1. Fe5Ni2 (R-3m), along: 0 0 1: r2SCAN c-axis ideal tensile strength σ_ideal 18.8 GPa, tensile strain at maximum stress 10 %